Task: estimate the PET-OMat-S (machine-learned potential) result for Ta2Al3Co3 in C222.
Answer: cell volume per atom 14 A^3/atom

Task: estimate the MACE-MPA-0 (machine-learned potential) result for SrAg2Zn in R3m.
Answer: Voigt–Reuss–Hill shear modulus 14.13 GPa, modulus of elasticity (Hill average) 37.17 GPa, stiffness matrix element C11 74.24 GPa, stiffness matrix element C12 33.77 GPa, stiffness matrix element C13 18.45 GPa and stiffness matrix element C33 37.37 GPa

Q: What does r2SCAN give for ZrCu3NiGa in R3m?
A: The heat of formation is -0.3 eV/atom.

Task: estimate the PBEsol result for BaSrBi2O2Se3 in Cm.
Answer: heat of formation -1.6 eV/atom

Task: estimate the r2SCAN result for titanium orthosilicate in Cmmm (+3% shear strain between [010] and [001]).
Answer: wavenumber of the lowest-lying optical phonon at the Brillouin zone centre (negative if imaginary) 152.9 cm⁻¹, lattice thermal conductivity at 300 K, averaged over x, y and z 27.52 W m-1 K-1 and isotopically pure lattice thermal conductivity κ_pure at 300 K, averaged over x, y and z 27.75 W m-1 K-1

Task: estimate the HSE06+D3(BJ) result for BiAsSe in C2/m (at 1 GPa).
Answer: theoretical energy gap 0.0 eV

Task: estimate the PBEsol result for Ag2GeS2Te in Imm2.
Answer: wavenumber of the lowest-lying optical phonon at the Brillouin zone centre (negative if imaginary) 32.61 cm⁻¹

Q: What does r2SCAN give for ZnVF6 in R-3m?
A: The maximum local spin moment is 0.832 Bohr magnetons.

Q: What does QSGW give for CdZn2S3 in P3m1 (at 1.5 GPa)?
A: The theoretical energy gap is 3.3 eV.

Task: estimate the LDA result for Cd2Si2PSbAs2 in C2 (+2% uniaxial strain along [010], other dimensions held).
Answer: strain energy 2.988 meV/atom and uniaxial stress σ (positive in tension) 2.037 GPa

Task: estimate the PBEsol result for Co8N in Fm-3m.
Answer: density of states within about 0.2 eV of the Fermi energy 1.116 states/eV per atom, spin polarization ratio near the Fermi energy -54.15 %, Voigt–Reuss–Hill shear modulus 114.4 GPa, modulus of elasticity (Hill average) 297.5 GPa, stiffness matrix element C11 369.4 GPa and stiffness matrix element C12 189.0 GPa

Task: estimate the PET-MAD-S 1.6 (machine-learned potential) result for Ca3HfZr2Sb6 in Cm.
Answer: cell volume per atom 29 A^3/atom

Task: estimate the HISS result for Sr2Ga3Al5 in P-4m2.
Answer: theoretical energy gap 0.0 eV

Q: What does CHGNet 0.3.0 (machine-learned potential) give for beta-tungsten(VI) oxide in Pbcn?
A: The wavenumber of the lowest-lying optical phonon at the Brillouin zone centre (negative if imaginary) is 47.54 cm⁻¹.

Task: estimate the r2SCAN+rVV10 result for ZrPtNiZn in Imm2.
Answer: cell volume per atom 15 A^3/atom

Q: What does r2SCAN+D3(BJ) give for MgCdZn2Te4 in I-42m (remark: doubtful: it includes the strain energy of another functional's geometry)?
A: The heat of formation is -0.6 eV/atom.